DFT results

Compound	Symmetry	System	Method	Remark	Result
hexagonal SiO2	P6_222, No. 180	(10-10)-plane biaxial strain: +1.6%, cell clamped out of plane	non-SCC DFTB (tight binding)	-	energy relative to the unstrained cell 6.951 meV/atom; mean in-plane stress, positive in tension 5.202 GPa
BiSb3Se2Te4	-	2D sheet, uniaxially strained in-plane by -0.8%, normal to a shortest lattice vector	GGA-PBE	-	electron affinity 4.24 eV
Ge3Si3N8	R-3m	+3.6% uniaxial strain along [1-100]	GGA-PBEsol	-	calculated band gap 1.40 eV
orthorhombic Bi2La	Cmce, No. 64	biaxially strained by +1% in the (010) plane	PET-OMat-S (machine-learned potential)	-	energy relative to the unstrained cell 2.169 meV/atom; mean in-plane stress, positive in tension 1.005 GPa
trigonal V2SrAs2	P-3m1, No. 164	-	MACE-MPA-0 (machine-learned potential)	-	bulk modulus 62 GPa
orthorhombic ordered Ta0.5Nb0.5P	Imm2, No. 44	biaxially strained by +0.8% in the (001) plane	GGA-PBE	-	longest distance from P to its first shell of neighbours 2.556 Å; strain normal to the (001) plane -0.693 %
tetragonal Sn2Cr5ScC2	I4/mmm, No. 139	-	PET-OMat-S (machine-learned potential)	-	volume 13.7 Å³ per atom
monoclinic ordered Sn0.0625Ge0.1875Si0.75	Cm, No. 8	-	HSE06@PBE	doubtful: the step to a band edge, which was taken from another method's bands, may not hold here	calculated band gap 0.84 eV